Task: estimate the PET-OMAD-S (machine-learned potential) result for tetragonal Ga₂Al₂PAs₃ in P-4m2 (+1% biaxial strain in the (001) plane).
Answer: cell volume per atom 22 A^3/atom

Task: estimate the DFT-PBEsol result for Zr2MoWFe8 in P3m1 (remark: doubtful).
Answer: density of states within about 0.4 eV of the Fermi energy 1.281 states/eV per atom, degree of spin polarisation around EF 2.93 % and maximum local spin moment 1.224 Bohr magnetons

Q: What does LAK give for tetragonal KBiHf₂S₆ in P4/mmm?
A: The direction-averaged hole mass mh (harmonic mean) is 0.694 mₑ.

As measured, SrCoO3 (Pm-3m) has an ordered moment of 2.1 μB (cubic perovskite, polycrystal, for Co, electrochemical synthesis).
Q: What does revPBE give for cubic perovskite SrCoO3 in Pm-3m?
A: The density of states within about 0.2 eV of the Fermi energy is 0.667 states/eV per atom, the degree of spin polarisation around EF is -74.75 % and the maximum local spin moment is 1.874 Bohr magnetons.

Q: What does MACE-MPA-0 (machine-learned potential) give for tetragonal Ca₂ZrTiO₆ in P4/mmm?
A: The formation energy per atom is -3.2 eV/atom.

Task: estimate the DFT-PBEsol result for tetragonal In₃O₄Br in P4/mmm (on the lattice of In3O4Cl) (remark: doubtful).
Answer: density of states within about 0.2 eV of the Fermi energy 0.054 states/eV per atom

Q: What does HSE06@PBE give for trigonal Zn₂SSe in P3m1?
A: The theoretical band gap is 2.4 eV.

Q: What does AM05 give for WC-type VN in P-6m2 (remark: doubtful)?
A: The density of states within about 0.2 eV of the Fermi energy is 0.143 states/eV per atom.

When unstrained SiC (phase not stated) is measured, the electron mass is 0.6 m_e (mean value).
Task: estimate the DFT-r2SCAN result for 19H-SiC (+0.75% biaxial strain in the (11-20) plane).
Answer: electron effective mass m* 0.41 mₑ

Task: estimate the DFT-PBE result for monoclinic YScAlN₃ in C2/m (at 1.5 GPa).
Answer: distance from Y to its farthest first-shell neighbor 2.506 Å and relative volume change -0.874 %

Q: What does MACE-MPA-0 (machine-learned potential) give for trigonal InAl₂N₃ in P3m1?
A: The K0 is 177 GPa.

Task: estimate the revPBE result for a sheet of Fe₂SbPSe₆.
Answer: density of states within about 0.2 eV of the Fermi energy 0.828 states/eV per atom, degree of spin polarisation around EF -76.80 % and maximum local spin moment 0.772 Bohr magnetons

Task: estimate the DFT-PBE result for orthorhombic NbW₂ in Fmmm.
Answer: a-axis lattice constant 3.214 Å, b 4.543 Å, cell length c 13.70 Å, density ρ 15.29 g/cc and mean nearest-neighbour distance 2.750 Å

Task: estimate the DFT-r2SCAN result for trigonal WMo₂N₃ in P-3m1 (+2% uniaxial strain along [0001]).
Answer: mean transverse normal strain -0.573 %

Task: estimate the DFT (LDA) result for tetragonal Ge₃Si in P-4m2.
Answer: theoretical band gap 0.2 eV

Q: What does DFT-r2SCAN give for a sheet of NbWSe₄ (on the lattice of NbWS4)?
A: The density of states within about 0.2 eV of the Fermi energy is 0.589 states/eV per atom.